First-principles data

δ-Pd₂Al₃, Ni(Pd) defect, on 1 of 12 sublattice sites
functional: PBE
density of electronic states g(E) within roughly 0.4 eV on either side of the Fermi level: 0.252 states/eV per atom

strontium copper antimonide (SrCuSb) (P6₃/mmc, No. 194), Sn(Sb) defect, on 1 of 8 sublattice sites
functional: PBE
density of electronic states g(E) within roughly 0.4 eV on either side of the Fermi level: 0.153 states/eV per atom

Zr₂NbCN₂ (Imm2, No. 44)
functional: r²SCAN+rVV10
density of electronic states g(E) within roughly 0.4 eV on either side of the Fermi level: 0.317 states/eV per atom

Hf2TiN3 (Immm), Ta substituting for Hf, 25% Ta
functional: LAK
density of electronic states g(E) within roughly 0.4 eV on either side of the Fermi level: 0.366 states/eV per atom

HfZrGe2S2 (P4mm), P substituting for S (next to 4 Hf and 1 Zr), 1 in 8
functional: r2SCAN
density of electronic states g(E) within roughly 0.4 eV on either side of the Fermi level: 0.146 states/eV per atom

TaWMo3P5 (P3m1)
functional: PBE
density of electronic states g(E) within roughly 0.4 eV on either side of the Fermi level: 0.400 states/eV per atom

copper chromium selenide (CuCrSe₂) (R3m, No. 160)
functional: r2SCAN
density of electronic states g(E) within roughly 0.4 eV on either side of the Fermi level: 0.153 states/eV per atom
spin polarization P close to the Fermi level: 73.20 %
maximum atom-resolved spin moment: 3.183 μ_B

Fe₈PbSbAs₂ (I4mm, No. 107)
functional: PBEsol
density of electronic states g(E) within roughly 0.4 eV on either side of the Fermi level: 0.929 states/eV per atom
spin polarization P close to the Fermi level: -24.07 %
maximum atom-resolved spin moment: 2.479 μ_B
excess enthalpy over a mechanical mixture of P4mm Fe₄SbAs and P4mm Fe₄PbAs: 5.662 meV per atom

Mg2AlIn (P2/m), Si substituting for Al, 1 in 8
functional: LDA
density of electronic states g(E) within roughly 0.4 eV on either side of the Fermi level: 0.411 states/eV per atom

titanium niobium nitride (Ti₂Nb₃N₅) (P6̄m2, No. 187)
functional: LDA
density of electronic states g(E) within roughly 0.4 eV on either side of the Fermi level: 0.442 states/eV per atom

MnIrB2P2 (P1)
functional: PBEsol
density of electronic states g(E) within roughly 0.4 eV on either side of the Fermi level: 0.316 states/eV per atom

HfWCN (P3m1, No. 156), S(N) defect, doped with 11.1% sulfur
functional: PBEsol
density of electronic states g(E) within roughly 0.4 eV on either side of the Fermi level: 0.358 states/eV per atom